Computed values

Formula; Symmetry; Method; Remark; Formation energy [eV/atom]
LiAu3; Pm-3m; DFT-PBE; doubtful: it includes the strain energy of another functional's geometry; -0.35
ZnMg₃S₃O; Amm2, No. 38; DFT-PBEsol; -; -1.51